Simulation summary

According to ωB97M-V without VV10//ωB97X-D3(BJ), gaseous PtF (name: platinum monofluoride) has a permanent dipole moment of 4.03 D.
According to ωB97M-V without VV10//ωB97X-D3(BJ), gaseous MoCp(CO)2 (name: dicarbonyl(cyclopentadienyl)molybdenum) has a permanent dipole moment of 3.87 D.
According to scalar-relativistic r2SCAN, an isolated pair of neutral Pd and Ag atoms (lowest electronic state found, positive if the Ag end is positive) has a dipole moment at R = 1.4 Å of -0.48 D, a dipole moment at R = 1.5 Å of -0.47 D, a dipole moment at R = 1.6 Å of -0.44 D, a dipole moment at R = 1.8 Å of -0.34 D, a dipole moment at R = 2 Å of -0.23 D and a dipole moment at R = 2.2 Å of -0.03 D.
According to rev-vdW-DF2, gaseous In2(C2H6NO)2(Me)4 (C2H6NO has SMILES CN(C)[O-]) (from the crystal with space group P21/c, 2 formula units per primitive cell, hypothetical packing copied from the Ga analogue) has a permanent dipole moment of 0.00 D, a harmonic frequency of the softest vibrational mode of 14 cm⁻¹, a mean In-O bond length of 2.137 Å, a mean In-C bond length of 2.171 Å and a mean In-N bond length of 2.339 Å.
According to rev-vdW-DF2, gaseous GaCH6N, the monomer of Ga3(CH4N)3H6 (CH4N has SMILES C[NH-]) (from the crystal with space group Pna21, 4 formula units per primitive cell) has a permanent dipole moment of 1.01 D.
According to PBE0-D3(BJ), gaseous Cr(Me-amd)3 (Me-amd: N,N'-dimethylacetamidinato) has a dipole moment μ of 0.17 D, a HOMO energy level of -4.94 eV, a calculated ε_LUMO − ε_HOMO of 4.65 eV, a zero-point energy (ZPE) of 1030.0 kJ/mol, a S° at T = 298 K of 777 J/(mol K) and a harmonic wavenumber of the strongest infrared band of 1615 cm⁻¹.
At the ωB97X-D3(BJ) level, gaseous Zn(C2H4)(C2H5) shows a total dipole moment of 0.28 D.
At the PBE0-D3(BJ) level, gaseous Zr(NMe2)4(SMe2) shows a dipole moment μ of 2.98 D, a HOMO energy level of -5.19 eV, a calculated ε_LUMO − ε_HOMO of 4.84 eV, a zero-point energy (ZPE) of 1054.5 kJ/mol, a S° at T = 298 K of 730 J/(mol K) and a harmonic wavenumber of the strongest infrared band of 2949 cm⁻¹.
According to scalar-relativistic r2SCAN, an isolated pair of neutral Cr and Ru atoms (lowest electronic state found, positive if the Ru end is positive) has a dipole moment at R = 1.2 Å of -1.00 D, a dipole moment at R = 1.3 Å of -1.07 D, a dipole moment at R = 1.4 Å of -0.78 D, a dipole moment at R = 1.5 Å of -0.62 D, a dipole moment at R = 1.6 Å of -0.53 D and a dipole moment at R = 1.8 Å of -0.57 D.
According to PBE0-D3(BJ), gaseous MgCp(hmds) (hmds: bis(trimethylsilyl)amido) has a dipole moment μ of 1.17 D, a HOMO energy level of -6.44 eV, a calculated ε_LUMO − ε_HOMO of 5.92 eV, a zero-point energy (ZPE) of 819.1 kJ/mol, a S° at T = 298 K of 644 J/(mol K) and a harmonic wavenumber of the strongest infrared band of 1034 cm⁻¹.
At the scalar-relativistic r2SCAN level, the isolated neutral Ar–I diatomic system (sign convention: + for a positive I end, state: lowest found) shows a dipole moment at R = 3.25 Å of -0.52 D and a dipole moment at R = 3.5 Å of -0.32 D.
According to scalar-relativistic r2SCAN, an isolated pair of neutral Mg and Cr atoms (lowest electronic state found, positive if the Cr end is positive) has a dipole moment at R = 0.15 Å of -0.11 D, a dipole moment at R = 0.2 Å of 0.69 D, a dipole moment at R = 0.25 Å of 1.09 D, a dipole moment at R = 0.3 Å of 0.88 D, a dipole moment at R = 0.35 Å of 4.43 D and a dipole moment at R = 0.4 Å of 4.34 D.